First-principles data

r2SCAN predicts that Ni at the (10-11)[1-210] symmetric tilt grain boundary of hcp Ru (most stable site, one solute atom per 0.66 nm²) has a d_min(Ni-Ru) at the Ni solute of 2.51 Å, a Ni solute charge from Bader analysis of -0.02 e and a Voronoi atomic volume of segregated Ni of 12.8 Å3.